Crystal; Space group; System; Theory; Remark; Formation energy [eV per atom]
tetragonal CdMg₂Te₃; I4/mmm; -; MS-PBEl; doubtful: it includes the strain energy of another functional's geometry; -0.65
rhombohedral In₂LaKCl₆; R3; -; GGA-PBEsol; -; -1.67
monoclinic In₂Ag₂Au₇; C2/m; -; rev-vdW-DF2; doubtful: it includes the strain energy of another functional's geometry; -0.06
trigonal Cu₃Ag₂Ru; P3m1; -; vdW-DF-C09; doubtful: it includes the strain energy of another functional's geometry; 0.26
tetragonal GaAu₄Ca₂Ge₃; P4̄m2; -; GGA-PBEsol; -; -0.52
monoclinic GaCuBeS₃; Cc; -; MS1; doubtful: it includes the strain energy of another functional's geometry; -0.74
monoclinic AuCuY₂Mg₃; C2; C2 ordering; r²SCAN; -; -0.35
AuSn2Sb3; Cm; -; MACE-MPA-0 (machine-learned potential); -; 0.02
cubic Cu₄As₆N₁₂O; I4̄3m; -; GGA-PBEsol; -; 0.55
hexagonal Rh₃Ta; P6₃/mmc; -; SevenNet-0 (machine-learned potential); -; -0.61
Ba3VN3; Cmcm; -; r²SCAN; -; -1.01
tetragonal Cs₂SCl₂Br₄; I4/mmm; -; r²SCAN; -; -1.13
orthorhombic BiSb₃S₃Te₃; Imm2; -; MACE-MPA-0 (machine-learned potential); doubtful: it relaxed to a cell whose proportions differ from the given one's by over 8%; -0.01
trigonal MoHfPtS₆; P3m1; -; LDA; doubtful: it includes the strain energy of another functional's geometry; -0.95
rhombohedral Y₅N; R3̄m; -; SevenNet-l3i5 (machine-learned potential); -; -0.51
trigonal TaMoTiO₆; P3̄1c; -; GGA-PBEsol; -; -2.55